DFT results

Calculations on Zr8Ga3Ge11BiTe in Amm2, No. 38 with DFT-r2SCAN yield a cell volume per atom of 19.1 Å³ per atom.
Calculations on Tl6La4TiTa4O21 in P4/m with DFT-r2SCAN yield a cell volume per atom of 18.8 Å³ per atom.
With r²SCAN+U, we obtain for the yttrium tungsten molybdenum oxide Y5W4Mo2O26 in P-1, No. 2 a cell volume per atom of 14.4 Å³ per atom.
With r²SCAN+rVV10, we obtain for ordered Ga0.5Al0.5GeSe in R3m, No. 160 a cell volume per atom of 24.1 Å³ per atom.